Calculations on a Si atom (bonded to 2 Si at 2.31 to 2.35 Å and 1 Ge at 2.40 Å; 2.4 Å from the defect's centre; 1.7 Å into the Si0.75Ge0.25 from the Si0.75Ge0.25/SiO2 interface at the channel's upper face) at a Si vacancy with added 3 H (charge -1; 3.2 Å into the Si0.75Ge0.25 from the Si0.75Ge0.25/SiO2 interface at the channel's upper face) in a stack of HfO$_{2}$/SiO$_{2}$ gate stack on Si$_{0.75}$Ge$_{0.25}$(001) biaxially strained to Si with hybrid DFT (HSE06) (remark: one small model of the interface; the alloy is an ordered stand-in) yield a ground-state Si partial charge from intrinsic atomic orbitals of -0.34 e.
Calculations on an ordered monolayer of the phosphonic acid C7H9O3P (R-PO(OH)2 → RPO3H* + ½ H2, R = benzyl) on bare Ir(111) with r2SCAN+rVV10 on rev-vdW-DF2 geometries (remark: not checked against measurements; a thicker slab probably binds a little more strongly; a small difference, which magnifies errors) yield a ΔE$_{rxn}$ per additional molecule for a coverage change from 3.93 to 4.49 nm⁻² (exothermic if negative) of -0.6 eV and a ΔE$_{rxn}$ per additional molecule for a coverage change from 4.49 to 5.24 nm⁻² (exothermic if negative) of -0.5 eV.
With LAK on r2SCAN geometries, we obtain for an O atom (bonded to 4 In; 2.50 Å from the defect) at interstitial H (charge -1; as a hydroxyl; nearest metals In at 2.5 Å, In at 2.6 Å, In at 2.6 Å, In at 2.7 Å and In at 3.0 Å) in In$_{2}$O$_{3}$ (amorphous) (remark: such values missed their lab check; a learned potential made the glass; it may ionize in a larger cell; metals trap two of the electrons, and in HSE06 such forms are almost never as stable as charge +1; includes a lasting rearrangement of the glass) an electric quadrupole coupling constant C_Q of the O-17 nucleus of -1.87 MHz.
With r2SCAN+rVV10//rev-vdW-DF2, we obtain for adsorbed BH$_{3}$ on Ru(0001) bearing 1.3 preadsorbed 1,1,1,5,5,5-hexafluoroacetylacetonate (hfac) groups per nm² (1.59 nm² cell, hfac: hexafluoroacetylacetonate) (remark: the same calculation in rev-vdW-DF2 missed its lab check on clean surfaces) an adsorption energy E$_{ads}$ (negative = bound) of -3.39 eV.
Calculations on polar orthorhombic (Pca21) ZrO2 with Ba on 3.12% of the cation sites and W on 3.12% of the cation sites (stress-free, one quasi-random Zr30BaWO64 cell, uniform polarization reversal through the tetragonal structure) with HSE06 on r2SCAN+rVV10 geometries yield a calculated electronic band gap (at the transition state) of 4.17 eV.
Calculations on the reactant complex of the gas-phase reaction Hf(CH3)2Cp2 + Si(OH)(OSiH3)3 → Hf(CH3)2Cp(OH) + Si(OSiH3)3(cyclo[CHCHCHCHCH]) (singlet; second reactant: a molecular model of a lone silanol; surface modeled: silica) with ωB97X-D3(BJ) yield a d(Hf–C) for the bond broken by the reaction of 2.49 angstrom, a Hf-C Mayer bond order (bond broken by the reaction) of 1.74, a d(Si–O) for the bond broken by the reaction of 1.62 angstrom, a Si-O Mayer bond order (bond broken by the reaction) of 1.34, a Hf–O separation for the bond created by the reaction of 4.06 angstrom and a MBO(Hf–O) for the bond formed during the reaction of 0.00.
With DFT (r2SCAN), we obtain for an O atom (bonded to 2 Ga and 1 Zn at 1.82 to 2.00 Å) in In-Ga-Zn oxide (amorphous, 1:4:1 metal atomic ratio) (defect-free quenched configuration #3) (remark: such values missed their lab check; a learned potential made the glass) an electric quadrupole coupling constant C_Q of the O-17 nucleus of 5.87 MHz and an electric field gradient asymmetry parameter of 0.57.
Calculations on an ordered monolayer of the phosphonic acid C8H19O3P (R-PO(OH)2 → RPO3H* + ½ H2, R = octyl) on pristine (111) facet of Al (4.84 molecules/nm², 1 per cell) with optB88-vdW on rev-vdW-DF2 geometries (remark: this kind of calculation missed its lab check; such changes were mostly too negative; noisy by about 0.05 eV; a thicker slab binds a little more weakly) yield a Φ$_{coated}$ − Φ$_{uncoated}$ of -2.04 eV.
Calculations on a phosphorus-on-selenium substitution (P$_\text{Se}$) in antimonselite (diantimony triselenide) (4c site, 3 antimony neighbours, average distance 2.87 Å, chemical potentials fixed at the pure-element values) with r2SCAN+rVV10 with HSE06 band edges (remark: not checked against measurements) yield a formation energy with the Fermi level at midgap of 1.16 eV and an energetically most favorable charge state, Fermi level halfway between VBM and CBM of -1 e.
With ωB97M-V//ωB97X-D3(BJ), we obtain for the unimolecular gas-phase decomposition of Cr(CO)$_{4}$(PH$_{3}$) to Cr(CO)$_{4}$ + PH$_{3}$ (remark: not checked against measurements) a bond strength (BDE, 0 K) of 1.27 eV.
With LAK on r2SCAN geometries, we obtain for an O atom (bonded to 2 In and 1 Ga; 3.49 Å from the defect) at interstitial H (charge +1; as a hydroxyl; nearest metals In at 2.5 Å, In at 2.6 Å, In at 2.6 Å, In at 2.7 Å and Ga at 2.8 Å) in In-Ga-Zn oxide (amorphous, 4:1:1 metal atomic ratio) (remark: such values missed their lab check; a learned potential made the glass; the sign means little, as η is near 1) an electric quadrupole coupling constant C_Q of the O-17 nucleus of 3.49 MHz.
Calculations on the aqueous equilibrium [Y(C2H4NO2)(H2O)6]²⁺ ⇌ [Y(C2H4NO2)(OH)(H2O)5]⁺ + H⁺ (ligand, in any protonation state: glycinate) with PBE0-D3(BJ)/SMD//B3LYP-D4 with 12 explicit outer waters (remark: the same calculation in ωB97M-V/SMD missed its lab check; the method's mean absolute error on like measurements is 2.2 log units) yield a −log K$_{a}$ at 25 °C of 6.6.
With harmonic transition-state theory on rev-vdW-DF2, we obtain for the reaction Rh(C2H4)2(Cp)* → Rh(cyclo[CCHCHCHCH])(C2H4)2* + H* on Rh(211) precovered with 7.9 NH per nm² (in-plane cell area 1.78 nm²) (remark: this method missed its lab check on clean surfaces' barriers; may be too fast, as any rise to the separated fragments isn't counted) a log10 k$_{f}$(200 °C) in s⁻¹ of 3.7, a log10 k$_{f}$(300 °C) in s⁻¹ of 5.1, a log10 k$_{f}$(400 °C) in s⁻¹ of 6.2 and a log₁₀ of the reaction probability per gas-surface collision at 300 °C, without blocking by the layer of -5.6.
With DFT (r2SCAN), we obtain for an O atom (bonded to 2 In and 3 Zn; 3.57 Å from the defect) at interstitial H (charge -1; as a hydroxyl; nearest metals Zn at 2.4 Å, Zn at 2.4 Å, Zn at 2.4 Å, Zn at 2.4 Å and In at 2.5 Å) in amorphous In-Zn mixed oxide with a molar In-to-Zn ratio of 1:2 (remark: such values missed their lab check; a learned potential made the glass; it may ionize in a larger cell; metals trap two of the electrons, and in HSE06 such forms are almost never as stable as charge +1) an electric quadrupole coupling constant C_Q of the O-17 nucleus of 2.78 MHz and an electric field gradient asymmetry parameter of 0.76.
With r2SCAN+rVV10, we obtain for the band of the torsion of OH bonded to Sn (one mode per cell) at the reacting site before the step Sn-O-H* + HfCl4 → Sn-O-HfCl3* + HCl (earlier: SnCl4 binds at O-H and loses Cl as HCl, then H2O replaces the grafted group's Cl with OH, releasing HCl (three times)) on OH-terminated α-cristobalite SiO$_{2}$(101) with 4.9 single Si-OH groups per nm² (in-plane cell area of 1.6 nm²) (remark: such values missed their lab check in r2SCAN+rVV10; less sure, as it couples to atoms that were held) a harm. freq. of 422 cm⁻¹ and a harmonic wavenumber after deuteration (H → D) of 308 cm⁻¹.
Calculations on a manganese-on-indium substitution (Mn$_\text{In}$) in zinc-blende indium monophosphide (charge -1, spin 5/2, about Td symmetry, nucleus: Mn with 4 P at 2.48 Å, part of the defect and with the most spin) with hybrid DFT (HSE06) yield a spin-up minus spin-down electron count in the atom's Voronoi cell of 4.696 electrons, a N$_{s}$↑ − N$_{s}$↓ in the atom's PAW sphere of 0.037 electrons, a PAW-sphere p spin population of the atom of 0.058 electrons and an atomic d spin population ρ$_{d}$ (PAW sphere) of 4.305 electrons.
With harmonic transition-state theory on r2SCAN+rVV10//rev-vdW-DF2, we obtain for amidinate ligand loss Al(Me-amd)(C$_{2}$H$_{5}$)* → Al(C$_{2}$H$_{5}$)* + Me-amd* on mixed Al/Ru-terminated RuAl(110) (Me-amd: N,N'-dimethylacetamidinate) (remark: the same calculation in rev-vdW-DF2 missed its lab check on barriers; the slab's lower magnetic state isn't used) a log10 k$_{f}$(200 °C) in s⁻¹ of 7.7, a log10 k$_{f}$(300 °C) in s⁻¹ of 8.3, a log10 k$_{f}$(400 °C) in s⁻¹ of 8.7 and a log10 of the backward rate constant in site⁻¹ s⁻¹ at 300 °C and unit coverages of 8.7.
With r2SCAN+rVV10, we obtain for a neutral As atom on N's site in H-covered AlN(0001) (θ(H) = 3/4 of atop sites, 1.00 nm² surface cell) (remark: charges from the smooth valence density) a Bader charge of the As atom (in the sixth atomic layer) of -2.22 e.
Calculations on Mn at the grain boundary of a Σ3 (110) twist bicrystal of bcc Mo (solute coverage of 1.19 nm⁻²) with DFT (r2SCAN) (remark: this method missed its lab check) yield a segregation energy at the most stable site, relative to the most stable site in bulk Mo (negative = bound) of -0.06 eV.
With harmonic transition-state theory on r2SCAN+rVV10//rev-vdW-DF2, we obtain for the reaction AlClF* → AlF* + Cl* on Al-terminated Ni2Al3(10-11) (remark: the same calculation in rev-vdW-DF2 missed its lab check on barriers) a log10 k$_{f}$(200 °C) in s⁻¹ of 9.9, a log10 k$_{f}$(300 °C) in s⁻¹ of 10.4, a log10 k$_{f}$(400 °C) in s⁻¹ of 10.7 and a log10 of the backward rate constant in site⁻¹ s⁻¹ at 300 °C and unit coverages of 6.5.
With hybrid DFT (HSE06), we obtain for Ti on Hf's site next to interstitial O in monoclinic HfO2 [P21/c] (charge -1, spin 1/2, about C1 symmetry, nucleus: O with 2 O at 2.03 to 2.30 Å and 3 Hf at 2.12 to 2.32 Å, part of the defect and with the most spin) (remark: this charge is never the stable one) a smallest-magnitude principal value of the ¹⁷O hyperfine tensor of 37.4 MHz, a ¹⁷O HFC principal value A$_{ii}$ (second largest in magnitude) of 38.0 MHz, a ¹⁷O A-tensor eigenvalue of largest magnitude of -250 MHz and a core contribution to the ¹⁷O Fermi contact term of 83.5 MHz.
With LAK on r2SCAN geometries, we obtain for a Zn atom (bonded to 4 O; 3.40 Å from the defect) at an O vacancy (charge +2; the missing O was bonded to 2 Ga and 1 Zn; nearest metals Zn at 1.8 Å, Ga at 2.0 Å, Ga at 2.4 Å, Ga at 3.0 Å and Zn at 3.2 Å) in amorphous Ga-Zn oxide (Ga:Zn = 1:1) (remark: such values missed their lab check; a learned potential made the glass) a ⁶⁷Zn NQCC (C_Q) of 23.2 MHz.
With CCSD(T)//ωB97X-D3(BJ), we obtain for the gas-phase ligand-exchange reaction WO2Cl2 + AlH(CH3)2 → WH(O)2Cl + Al(CH3)2Cl (remark: not checked against measurements; its basis overbinds saddles with such heavy atoms, so the barrier is probably too low) a TS enthalpy at 298 K relative to separated reactants (singlet pathway, step 2 of 2) of -76.9 kJ mol⁻¹.
Calculations on a beryllium-on-arsenic substitution (Be$_\text{As}$) in monoclinic diarsenic triselenide (Wyckoff position 4e, coordinated by 3 Se at 2.42 Å on average) with DD-RSH-CAM (remark: a further charge may be stable; this method missed its lab check) yield a most positive stable charge of 1 e and a lowest thermodynamically stable charge state of -1 e.
Calculations on low-density amorphous InGaZnO$_{4}$ (mass density 5.53 g/cm³) containing an H_i defect (simulation cell of 168 atoms, sample ID 4) with HSE06 (relaxed in HSE06) + transition-state theory with r2SCAN prefactors (remark: a learned potential made the glass; the activation energy is too high, to judge by measurements; corrected for the glass's own relaxation) yield a log10 of the diffusion pre-exponential factor D$_{0}$ in cm²/s, charge state +1, 100 to 400 °C of -1.3.
Calculations on H_i in an Ru(0001)/a-Al$_{2}$O$_{3}$/Ru(0001) stack (3.4 Å from the electrode's outer plane at interface 1, in the amorphous Al$_{2}$O$_{3}$, 10.5×10¹³ per cm²) with hybrid DFT (HSE06) (remark: one site in one model; run without spin) yield an electrons donated by the defect to the electrode (Bader) of 0.50, a closest-neighbor bond length of the H atom, to O of 0.960 angstrom and a Q$_{Bader}$(H) of 0.59 e.
With DD-PBE0 on HSE06 geometries, we obtain for a platinum-on-hafnium substitution (Pt$_\text{Hf}$) in hafnium zirconate (HfZrO$_{4}$) [Pc, #7] (polar orthorhombic phase, Hf and Zr in alternate (001) planes, charge -3, spin 1/2, about C1 symmetry, nucleus: Hf with 7 O at 1.99 to 2.29 Å, 3.21 Å from the atom with the most spin) (remark: this charge is never the stable one) a spin-up minus spin-down electron count in the atom's Voronoi cell of -0.005 electrons.
With DFT (r2SCAN), we obtain for an O atom (bonded to 3 Zn; to 1 In and 2 Zn without the defect; 2.44 Å from the defect) at an O vacancy (charge +2; the missing O was bonded to 1 In, 1 Ga and 2 Zn; nearest metals Ga at 2.2 Å, Zn at 2.2 Å, Zn at 2.3 Å, In at 2.5 Å and Zn at 2.9 Å) in amorphous In-Ga-Zn oxide (In:Ga:Zn = 1:3:6) (remark: not checked against measurements; a learned potential made the glass; without the cell's charged background, about 0.2 eV higher per unit of positive charge; with the core hole its sign may differ) an initial-state chemical shift of the O 1s binding energy from its mean in the defect-free film of -0.11 eV and an initial-state contribution to the O 1s binding energy shift, referenced to the same atom with no defect present of 0.05 eV.
Calculations on Hf on La's site next to a vacancy of O in hexagonal La2O3 [P-3m1] (in its lowest form at each charge) with DD-r2SCAN (remark: not checked against measurements) yield a charge-state transition level (3+/2+) referenced to the VBM of 4.40 eV, a rate of change with pressure of E$_{T}$ − E$_{V}$ for the (+3/+2) level of -27 meV/GPa and a pressure coefficient of E$_{C}$ − ε(+3/+2) of 30 meV/GPa.
Calculations on Ti migration by the vacancy mechanism in TaN [P-62m] (on Ta's site, paired with a vacancy of Ta) with DFT (r2SCAN) (remark: not checked against measurements; activation energies built on it missed their lab check) yield an in-plane migration barrier, (001) plane of 3.84 eV, an E$_{m}$ (3D), upper bound of 4.03 eV and an E$_{saddle}$,max (solute hops) − E$_{min}$ (solute–vacancy pair) of 2.77 eV.
With hybrid DFT (HSE06), we obtain for H interstitial in amorphous In-Nb-O (In:Nb = 5:1) (per-site values, averaged) (remark: a learned potential made the glass; not checked against measurements; in r2SCAN it would probably ionise first at some sites) a min. hopping barrier (single hop), H moving among metals, charge state -1 of 0.96 eV.
With harmonic transition-state theory on optB88-vdW//rev-vdW-DF2, we obtain for the reaction Hf(NH2)Cp2Cl2* → HfCp2Cl2* + NH2* on Hf/N-terminated HfN(100) (remark: the same calculation in rev-vdW-DF2 missed its lab check on barriers; an adsorbate's ring lies on the surface, and has nearly left its metal) a log10 k$_{f}$(200 °C) in s⁻¹ of -2.1, a log10 k$_{f}$(300 °C) in s⁻¹ of 0.6 and a log10 k$_{f}$(400 °C) in s⁻¹ of 2.4.